[PBEsol] Ag4Cu4ZnCd3 (#25): average distance from Zn to its 16 nearest neighbors = 3.052 Å